Simulation summary

Within PET-OMat-S+D3(BJ) (machine-learned potential), trigonal Pt3SSe5 (P31m) is found to have a cell volume per atom of 20 Å³/atom.